Simulation summary

Ag3S2 (Fdd2) was studied in r2SCAN, where its permittivity at 633 nm (ε1) equals 1.8 and its permittivity at 633 nm (ε2) equals 5.1. monoclinic ordered Zr2In0.5Al0.5 (C2/m, monoclinic) was studied in r2SCAN, where its permittivity at 633 nm (ε1) equals 1.9 and its permittivity at 633 nm (ε2) equals 20. LaYAl2 (Fm-3m) was studied in r2SCAN, where its permittivity at 633 nm (ε1) equals -5.9 and its permittivity at 633 nm (ε2) equals 29. Within r2SCAN, orthorhombic AlGa2Pt5 (Pbam, orthorhombic) is found to have a permittivity at 633 nm (ε1) of -6.0 and a permittivity at 633 nm (ε2) of 26. NiPdAuIn (Pmmm) was studied in r2SCAN, where its permittivity at 633 nm (ε1) equals -6.3 and its permittivity at 633 nm (ε2) equals 22. Within r2SCAN, CuAu6Sn (P4/mmm) is found to have a permittivity at 633 nm (ε1) of -10 and a permittivity at 633 nm (ε2) of 13. Within r2SCAN, Nb2W (Fmmm) is found to have a permittivity at 633 nm (ε1) of -3.3 and a permittivity at 633 nm (ε2) of 24. Within r2SCAN, Sc2NiPtGa4 (Amm2) is found to have a permittivity at 633 nm (ε1) of 0.23 and a permittivity at 633 nm (ε2) of 21.